DFT results

PET-OMAD-S (machine-learned potential) gives BAl2InSb2As2 (space group Amm2) a polycrystalline shear modulus in the Voigt-Reuss-Hill approximation of 30.51 GPa, a polycrystalline Young's modulus (Hill) of 78.16 GPa, a max. Γ phonon freq. (computed cell) of 487.4 cm^-1, a formation energy referenced to the Amm2 phases of BAl3Sb2As2 and BIn3Sb2As2 of 14.89 meV atom⁻¹, a VRH Poisson's ratio of 0.281 and a Vickers hardness predicted by an empirical model of 4.607 GPa. MACE-MPA-0 (machine-learned potential) gives MnPdSi (space group P-62m) a polycrystalline shear modulus in the Voigt-Reuss-Hill approximation of 57.10 GPa, a polycrystalline Young's modulus (Hill) of 149.8 GPa, a stiffness matrix element C11 of 216.8 GPa, a stiffness matrix element C12 of 88.22 GPa, a stiffness matrix element C13 of 114.1 GPa and a stiffness matrix element C33 of 142.3 GPa.